First-principles data

1. Mg3Sn, (0001) thin film, thickness t ≈ 10 Å: DFT (PBEsol) lattice parameter a 6.287 Å, avg. NN distance r_NN 3.100 Å, separation of the outermost nuclei along the surface normal 7.808 Å
2. AlNbO4 in Pnc2, #30: DFT (PBEsol) (remark: without LO-TO splitting) highest phonon wavenumber at q = 0 (without LO–TO splitting) 865 cm-1
3. half-Heusler NiMnSb: DFT (PBEsol) (remark: doubtful: the average over energy may be far from the value at the Fermi level itself, and can even change the other way) spin polarization near the Fermi level 68.17 %
4. (010) SiSn surface in Amm2, #38, d_slab = 8.4 Å, hydrogen termination: SevenNet-l3i5 (machine-learned potential) γ (relative to bulk and molecular H2) 0.652 J/m^2
5. (100) YSc2InN4 surface in I-4m2, #119, 9.3 Å slab: DFT (PBEsol) avg. NN distance r_NN 2.208 Å, z_max − z_min of the slab's atomic positions 7.136 Å, minimum interatomic distance 2.137 Å
6. (11-20) FeCo2Ni4 surface in R-3m, #166, 6.1 Å slab: DFT (PBEsol) avg. NN distance r_NN 2.363 Å, z_max − z_min of the slab's atomic positions 4.924 Å, minimum interatomic distance 2.317 Å
7. Al2O3 in R-3, #148, neutral Al monovacancy (VAl) (site 3 of 3), in the aluminum-rich limit, using a cell of 40 atoms: TPSS (remark: doubtful: it includes the strain energy of another functional's geometry) E_f 11.17 eV
8. GaAlNP in Pmm2, #25: DFT (PBEsol) bulk elastic modulus 121 GPa
9. (110) KTlI2 surface in P4/mmm, #123, 9.2 Å slab: DFT (PBE) E_vac − E_VBM 5.18 eV
10. Na3In in I4/mmm, #139: DFT-LDA (remark: doubtful: it includes the strain energy of another functional's geometry) formation energy from the elements -0.06 eV per atom
11. NbS2Br2 in P-1, #2, 2D form, 1-layer: rev-vdW-DF2 E_vac − E_VBM 5.77 eV
12. (110) RuCoAl2 surface in P4/mmm, #123, 10.3 Å slab: DFT (PBE) near-Fermi-level density of states (DOS, window half-width ≈ 0.2 eV) 0.791 states/eV per atom
13. SnSi3C2Ge2 in R3m, #160, Ga incorporated on the Sn sublattice (GaSn), site fraction 1/4: DFT (PBEsol) substitution energy -0.78 eV
14. Hf2Te3S3 in Pm, sheet, 1 layer: DFT-LDA near-Fermi-level density of states (DOS, window half-width ≈ 0.2 eV) 0.165 states/eV per atom
15. PtPd2 in P-3m1, #164: DFT-LDA (remark: doubtful) near-Fermi-level density of states (DOS, window half-width ≈ 0.4 eV) 1.596 states/eV per atom
16. Ti2TaNbRu4 in P4/mmm, neutral Ru-on-Ta antisite, 32-atom cell: r2SCAN meta-GGA near-Fermi-level density of states (DOS, window half-width ≈ 0.4 eV) 0.704 states/eV per atom
17. In4Sb2AsP in P-42m: DFT (PBE) (remark: doubtful) Voigt–Reuss–Hill shear modulus 19.11 GPa, Hill-averaged Young's modulus 50.05 GPa, isotropic Poisson ratio (VRH) 0.309, Vickers hardness (empirical model) 2.886 GPa, polycrystalline P-wave velocity 3.638 km s⁻¹, v_t (polycrystal) 1.912 km s⁻¹
18. Rb2SnO2 in P212121, (100) surface, 5.9 Å film: HSE06+D3(BJ) electron affinity (EA) 0.73 eV
19. (001) scheelite-type ZrSiO4 surface, 5.2 Å slab: DFT-LDA (remark: doubtful: it includes the strain energy of another functional's geometry) specific surface energy 1.35 J/m^2
20. NbSe2Br2, Hf substituting for Nb in a sheet, 1 in 6: HSE06@PBE electron affinity (EA) 3.77 eV
21. ZrBeSi in P63/mmc, neutral Si vacancy, 24-atom cell, from the pure elements: SevenNet-l3i5 (machine-learned potential) E_f 2.56 eV
22. (100) Ni2GaAs surface in Pmn2_1, #31, 5.2 Å slab: PET-OMat-S (machine-learned potential) specific surface energy 1.22 J/m^2
23. Ni2GeSi in Pmn2_1, #31: DFT (PBEsol) cell volume per atom 12.5 Å^3/atom
24. 1T-TiSe2 in P-3m1, #164: r²SCAN+D3(BJ) near-Fermi-level density of states (DOS, window half-width ≈ 0.4 eV) 0.236 states/eV per atom
25. (010) TaPtAl2 surface in Pmc2_1, #26, 5.7 Å slab: PET-OMat-S (machine-learned potential) specific surface energy 2.06 J/m^2
26. Li4GeSiS6 in Cm, #8, Mg incorporated on the Li sublattice (MgLi) (site 2 of 2), site fraction 1/12: DFT (PBE) lattice parameter a 6.813 Å, unit-cell parameter b 11.71 Å, unit-cell parameter c 6.265 Å, average distance from the impurity site to the 4 nearest atoms 2.492 Å, volume change per atom 1.341 %
27. (0001) beta-Sn3N4 surface, 8.6 Å slab: r2SCAN meta-GGA (remark: doubtful: it includes the strain energy of another functional's geometry) specific surface energy 1.86 J/m^2
28. SnGeBiSb3Te8 in Pm, #6: DFT (PBE) formation energy from the elements -0.03 eV per atom
29. monoclinic NbTe2 in C2/m, Ta substituting for Nb (site 1 of 2), 1 in 9: r²SCAN+D3(BJ) lattice parameter a 14.69 Å, unit-cell parameter b 3.662 Å, unit-cell parameter c 9.405 Å, average distance from the impurity site to the 6 nearest atoms 2.833 Å, volume change per atom 0.064 %
30. Cd3SeTe2 in P31m: DFT-LDA cell volume per atom 30.6 Å^3/atom
31. Mg6CdZnO8 in P4/mmm, #123, neutral Mg monovacancy (VMg) (site 1 of 3), periodic cell with 32 atoms: DFT (PBEsol) (remark: doubtful) net spin magnetisation per cell 0.369 Bohr magnetons, maximum site-projected spin moment 0.050 Bohr magnetons
32. Zn4SnGeSi2N8 in P1, #1: PET-OMat-S (machine-learned potential) cell volume per atom 11.6 Å^3/atom